When Nb$_{4}$BPTe$_{2}$ (P$\bar{3}$m1, trigonal) is calculated with r2SCAN, the density of states within about 0.2 eV of the Fermi level is 0.551 states/eV per atom.
When ZrTa$_{2}$WN$_{4}$ (Cmmm, orthorhombic) (at 3 GPa) is calculated with PBE, the density of states within about 0.2 eV of the Fermi level is 0.419 states/eV per atom.
When AgIn (P4/mmm, tetragonal) (+3.6% biaxial strain in the (001) plane) is calculated with PW91, the density of states within about 0.2 eV of the Fermi level is 0.353 states/eV per atom.
We ran WC on Ni$_{6}$SbSe$_{2}$ (I4mm, tetragonal) and found that its density of states within about 0.2 eV of the Fermi level is 0.893 states/eV per atom.
When Pb$_{4}$CI$_{4}$ (I4/mmm, tetragonal) is calculated with r2SCAN, the density of states within about 0.2 eV of the Fermi level is 0.325 states/eV per atom.
When IrPt$_{3}$Ge$_{2}$Si$_{2}$ (Pm, monoclinic) is calculated with r2SCAN, the density of states within about 0.2 eV of the Fermi level is 0.257 states/eV per atom.
When Na$_{2}$Zn$_{2}$CS (P4mm, tetragonal) (on the lattice of Na2Mn2CS) is calculated with LDA, the density of states within about 0.2 eV of the Fermi level is 0.088 states/eV per atom.
When bcc tungsten is calculated with PBEsol, the density of states within about 0.2 eV of the Fermi level is 0.445 states/eV per atom, the mean Fermi velocity is 8.220 10⁵ m/s, the shear modulus (Hill average) is 156.6 GPa, the Young's modulus (Hill average) is 406.4 GPa, the elastic constant C11 is 567.0 GPa and the elastic constant C12 is 217.8 GPa. Experiment gives it a shear modulus of 150 GPa, a Young's modulus of 410 GPa (bcc), a C11 of 501 GPa (cubic, single crystal, 293 K) and a C12 of 198 GPa (cubic, single crystal, 293 K).
We ran PBE on a two-dimensional crystal of SrHfTe$_{6}$ (+4% biaxial strain in its plane) and found that its density of states within about 0.2 eV of the Fermi level is 0.484 states/eV per atom.
When WMoN2 (Pmc21) (-3% biaxial strain in the (100) plane) is calculated with r2SCAN, the density of states within about 0.2 eV of the Fermi level is 0.329 states/eV per atom, the energy relative to the unstrained cell is 46.44 meV/atom and the mean in-plane stress, positive in tension is -25.32 GPa.
When MnAu (Pm$\bar{3}$m, cubic) is calculated with PBE (remark: not the ground state), the density of states within about 0.2 eV of the Fermi level is 0.553 states/eV per atom, the mean Fermi velocity is 6.804 10⁵ m/s, the spin polarisation near the Fermi level is -43.44 % and the largest spin moment on one atom is 3.825 μB. When MnAu (CsCl type, tetragonally distorted at room temperature, P4/mmm) is measured, the ordered moment is 4.6 μB (for Mn, extrapolated to 0 K).
When Rb2OsBr6 (Fm-3m) is calculated with LDA, the density of states within about 0.2 eV of the Fermi level is 0.583 states/eV per atom, the spin polarisation near the Fermi level is -64.54 % and the largest spin moment on one atom is 1.342 μB.
When WGeSi (I4mm, tetragonal) (+2% biaxial strain in the (001) plane) is calculated with LAK, the density of states within about 0.2 eV of the Fermi level is 0.094 states/eV per atom.
We ran PBEsol on SrCaFeBiO6 (F-43m) and found that its density of states within about 0.2 eV of the Fermi level is 0.329 states/eV per atom, its spin polarisation near the Fermi level is -82.16 % and its largest spin moment on one atom is 2.422 μB.
When hafnium silicon telluride (P4/nmm, tetragonal) is calculated with LDA+SOC, the density of states within about 0.2 eV of the Fermi level is 0.178 states/eV per atom.
We ran PBEsol on HgBa$_{2}$CuO$_{4}$ (P4/mmm, tetragonal) (+1.5% uniaxial strain along [100]) and found that its density of states within about 0.2 eV of the Fermi level is 0.090 states/eV per atom and its energy relative to the unstrained cell is 1.276 meV/atom.
We ran PBEsol on CoAl (P213) and found that its density of states within about 0.2 eV of the Fermi level is 0.770 states/eV per atom.
We ran PBEsol on MgSnH3 (Cmcm) (at 6 GPa) and found that its density of states within about 0.2 eV of the Fermi level is 0.166 states/eV per atom.
We ran revPBE on Zr$_{2}$SiN$_{3}$ (P$\bar{3}$m1, trigonal) (remark: doubtful: the average over energy may be far from the value at the Fermi level itself, and can even change the other way) and found that its density of states within about 0.2 eV of the Fermi level is 0.344 states/eV per atom.
We ran PBEsol on Sr$_{2}$TiNbO$_{6}$ (I4/m, tetragonal) (+2% uniaxial strain along [100], other dimensions held) and found that its density of states within about 0.2 eV of the Fermi level is 0.214 states/eV per atom, its energy relative to the unstrained cell is 3.861 meV/atom and its uniaxial stress, positive in tension is 5.443 GPa.
We ran PBEsol on Ti$_{2}$CN (P$\bar{3}$m1, trigonal) (+0.75% uniaxial strain along [0001]) and found that its density of states within about 0.2 eV of the Fermi level is 0.423 states/eV per atom and its mean Fermi velocity is 3.721 10⁵ m/s.
We ran vdW-DF on AgCuAl (Imm2, orthorhombic) (at 3 GPa) and found that its density of states within about 0.2 eV of the Fermi level is 0.232 states/eV per atom and its mean Fermi velocity is 11.01 10⁵ m/s.
We ran LAK on PbGe2C (R3m) (+1.6% biaxial strain in the (11-20) plane, other dimensions held) and found that its density of states within about 0.2 eV of the Fermi level is 0.085 states/eV per atom.
When cubic Rb$_{3}$Bi (-1.6% uniaxial strain along [110]) is calculated with RPBE, the density of states within about 0.2 eV of the Fermi level is 0.046 states/eV per atom, the energy relative to the unstrained cell is 0.427 meV/atom and the uniaxial stress, positive in tension is -0.185 GPa.